When GeZr2SiO8 (space group Cmmm) (Cmm2 order with 80% unlike pairs) is calculated with rigid-ion Morse (force field), the E − E(Cmm2 order, 60% unlike pairs) is -12.33 meV per atom.